We ran PBE0-D3(BJ) on r2SCAN+rVV10 geometries on the reaction Si-C + HCl → Si-Cl + H-C of one molecule with one Si-C bond in hydrogen-free a-SiOC containing 9 at.% carbon (Si42C10O64 cell) (at one 1.88 Å bond picked for a low product, with the attacked Si bonded to 3 O and 1 C, and the leaving C to 4 Si at angles of 108°, 110° and 128° to the bond) (remark: barely checked against measurements; the glass is a bond-switching model; other bonds change too; probably about 0.2 eV too low, to judge by coupled cluster on molecules; the highest of 2 saddles) and found that its E(TS) − E(free molecule) − E(empty glass) is 2.90 eV and its ΔE‡ relative to the molecule's lowest minimum beside the bond is 3.34 eV. When the reaction Ge-Se + HCl → Ge-Cl + H-Se of one molecule with one Ge-Se bond in GeSe in the amorphous state (at one 2.55 Å bond picked for a low transition state, with the attacked Ge bonded to 2 Se, and the leaving Se to 2 Ge at an angle of 107° to the bond) is calculated with rev-vdW-DF2 on r2SCAN+rVV10 geometries (remark: barely checked against measurements; a learned potential made the glass; probably about 0.2 eV too low, to judge by coupled cluster on molecules; the attacked bond doesn't fully break), the E(TS) − E(free molecule) − E(empty glass) is 0.30 eV and the ΔE‡ relative to the molecule's lowest minimum beside the bond is 0.27 eV. We ran r2SCAN on r2SCAN+rVV10 geometries on the reaction Sn-O + H2 → Sn-H + H-O of one molecule with one Sn-O bond in ZnSnO3 in the amorphous state (at one 1.96 Å bond picked for a low transition state, with the attacked Sn bonded to 5 O, and the leaving O to 2 Zn and 1 Sn at angles of 104° and 124° to the bond) (remark: barely checked against measurements; a learned potential made the glass; probably about 0.2 eV too low, to judge by coupled cluster on molecules; the search is unsure in glasses with a metal; reducing the cations instead may be far more favourable; the attacked bond doesn't fully break; the energy may include a settling of the glass; a higher saddle may lie on the way) and found that its E(TS) − E(free molecule) − E(empty glass) is 1.27 eV. We ran rev-vdW-DF2//r2SCAN+rVV10 on the reaction O-Co(C5H5)* + N2H4 → O-Co(NHNH2)* + CpH (co-reactant's ligand exchange; following O-H* + CoCp2 → O-Co(C5H5)* + CpH; the grafted Co is bonded to one O and one OH of the surface) on hydroxylated α-cristobalite SiO2(101) with 4.9 single silanols per nm² (1.63 nm² cell) (remark: r2SCAN+rVV10 missed its lab check on barriers; a lower path may exist; a spin crossing wasn't calculated; its electronic state is in doubt; the reference surface isn't in its lowest form) and found that its TS energy vs. separated reactants is -0.29 eV. When the reaction Nb-O + CH3OH → Nb-OCH3 + H-O of one molecule with one Nb-O bond in Nb2O5 in the amorphous state (at one 2.15 Å bond picked as typical, with the attacked Nb bonded to 6 O, and the leaving O to 3 Nb at angles of 118° and 131° to the bond) is calculated with r2SCAN on r2SCAN+rVV10 geometries (remark: barely checked against measurements; a learned potential made the glass; other bonds change too; probably about 0.2 eV too low, to judge by coupled cluster on molecules; the search is unsure in glasses with a metal; the attacked bond doesn't fully break), the E(TS) − E(free molecule) − E(empty glass) is 2.20 eV. We ran HSE06-D3(BJ)//r2SCAN+rVV10 with a ωB97M-V cluster correction on the etch step (*Si)SiI3 + I(g) → *Si• + SiI4(g) (I• breaking the last Si-Si back bond; once the site has reacted with 2 HI) on Si(111), with one H on each top Si atom (1.15 nm² cell) (remark: r2SCAN+rVV10 missed its lab check on barriers; its electronic state is in doubt; other bonds change too; semilocal DFT tends to lower or remove radicals' barriers; the path was followed in a higher electronic state; without the halogen atom's spin-orbit coupling) and found that its E_TS relative to the separated reactants is 1.03 eV. We ran HSE06-D3(BJ)//r2SCAN+rVV10 on the etch step O3(g) → O (on 1 S) + O2 (near the surface, with no covalent bond to it) (O3 breaking its O-O bond) on 1L-MoS2 (1.40 nm² cell) (remark: not checked against measurements; a spin crossing wasn't calculated) and found that its E_TS relative to the separated reactants is 0.69 eV. We ran ωB97M-V//r2SCAN+rVV10 on the ligand transfer F* + AlCl(CH3)2 → CH3* + AlFCl(CH3), which hands CH3 to a top Ga atom (originally bonded to 3 N and 3 F) on GaN(0001) with F at three quarters of a monolayer relative to the top Ga layer (1.40 nm² cell) (remark: r2SCAN+rVV10 missed its lab check on barriers; a barrierless path may exist; a bond has opened before the start, over an unknown barrier; the polar slab has an unscreened field) and found that its E_TS relative to the separated reactants is -2.94 eV and its transition-state energy relative to the adsorbed products is 1.50 eV. We ran r2SCAN on r2SCAN+rVV10 geometries on the reaction Zr-O + H2 → Zr-H + H-O of one molecule with one Zr-O bond in amorphous Zr2Al2O7 (at one 2.23 Å bond picked for a low transition state, with the attacked Zr bonded to 7 O, and the leaving O to 3 Zr at angles of 87° and 146° to the bond) (remark: barely checked against measurements; a learned potential made the glass; other bonds change too; probably about 0.2 eV too low, to judge by coupled cluster on molecules; the search is unsure in glasses with a metal) and found that its E(TS) − E(free molecule) − E(empty glass) is 1.15 eV and its ΔE‡ relative to the molecule's lowest minimum beside the bond is 0.40 eV. We ran r2SCAN+rVV10 on the reaction Si-Si + NH3 → Si-NH2 + H-Si of one molecule with one Si-Si bond in silicon-rich hydrogenated amorphous silicon nitride (SiN:H) with 13% H (modelled as Si52N56H16) (at one 2.36 Å bond picked as typical, with the attacked Si bonded to 1 H, 2 N and 1 Si, and the leaving Si to 3 N and 1 Si at angles of 104°, 107° and 116° to the bond) (remark: barely checked against measurements; the glass is a bond-switching model; probably about 0.2 eV too low, to judge by coupled cluster on molecules) and found that its E(TS) − E(free molecule) − E(empty glass) is 2.26 eV and its ΔE‡ relative to the molecule's lowest minimum beside the bond is 1.31 eV. We ran r2SCAN on r2SCAN+rVV10 geometries on the reaction Si-O + CH3OH → Si-OCH3 + H-O of one molecule with one Si-O bond in amorphous organosilicate dielectric (SiCOH) containing one -CH3 group per silicon atom (simulated as Si22C22O33H66) (lowest found in a search over such bonds) (remark: barely checked against measurements; the glass is a bond-switching model; probably about 0.2 eV too low, to judge by coupled cluster on molecules) and found that its E(TS) − E(free molecule) − E(empty glass) is 1.29 eV. When the reaction Si-O + H2S → Si-SH + H-O of one molecule with one Si-O bond in Si30C10O55H30 model of organosilicate glass (SiCOH) with a methyl-to-silicon ratio of 1:3 (mean over 3 typical bonds) is calculated with r2SCAN+rVV10 (remark: barely checked against measurements; the glass is a bond-switching model; probably about 0.2 eV too low, to judge by coupled cluster on molecules; at some sites the attacked bond doesn't fully break), the E(TS) − E(free molecule) − E(empty glass) is 2.04 eV and the ΔE‡ relative to the molecule's lowest minimum beside the bond is 2.33 eV.